DFT results

Li substituting for Al in ordered AlSb₀.₁₂₅As₀.₈₇₅ [F4̄3m] (ordered alloy, 16e Wyckoff site, 4-fold As coordination, average bond length 2.48 Å) was studied in HSE, where its r_min(Li–As), charge state q = -1 equals 2.48 Å, its off-centre displacement of the Li atom at charge -1 equals 0.05 Å, its r_min(Li–As), charge state q = -2 equals 2.48 Å and its off-centre displacement of the Li atom at charge -2 equals 0.04 Å.